Calculated properties

crystal  case  method  theoretical smallest direct gap [eV]
CaCl2  (111) film, about 8 Å thick, with F for the outermost Cl  HSE06@PBE  6.675